DFT results

1. In3BiTe2 (space group I4/mmm), gallium substituting for indium (next to 4 Bi and 2 Te), site fraction 1/15: r²SCAN unit-cell edge length a 4.408 Å, unit-cell parameter c 18.60 Å, avg. dopant–NN distance (6 neighbors) 3.057 Å, volume change per atom -0.987 %
2. RbSr2TaO5 (space group Immm): HSE unit-cell edge length a 4.020 Å, length of lattice vector b 6.288 Å, unit-cell parameter c 11.44 Å, mass per unit volume 5.993 g cm⁻³, mean NN distance 2.220 Å, min. internuclear distance 1.992 Å
3. KTlO2 (space group R-3m), sulfur substituting for oxygen, site fraction 1/26: r²SCAN unit-cell edge length a 3.471 Å, unit-cell parameter c 18.47 Å, avg. dopant–NN distance (3 neighbors) 2.581 Å, volume change per atom 2.202 %
4. La2Rh3ZnP4 (space group P-4m2), lithium substituting for zinc, site fraction 1/4: r²SCAN unit-cell edge length a 4.231 Å, unit-cell parameter c 9.636 Å, avg. dopant–NN distance (4 neighbors) 2.516 Å, volume change per atom -0.029 %